Task: estimate the LAK result for B at the Ge position (site 3 of 4) in triclinic Ge2Si [#2] (on 1 of 16 sublattice sites) (remark: doubtful: it includes the strain energy of another functional's geometry).
Answer: substitution energy E_sub 1.3 eV

Task: estimate the LDA result for cubic SnSi7Ge8 [#216].
Answer: unit-cell edge length a 11.13 angstrom, calculated density 4.315 g/cc, avg. NN distance rNN 2.393 angstrom and average distance d_avg from Ge to the 4 nearest atoms 2.411 angstrom

Q: What does rev-vdW-DF2 give for Al at the Ge position in orthorhombic germanium monoselenide (with 12.5% aluminum)?
A: The calculated energy gap between occupied and unoccupied states is 0.000 eV.

Q: What does r2SCAN give for W at the Nb position in orthorhombic TaNbAl6 [#65] (-0.75% (010) epitaxial strain ({001} in tetragonal indexing), dopant fraction 1/4)?
A: The substitution energy E_sub is 1.2 eV.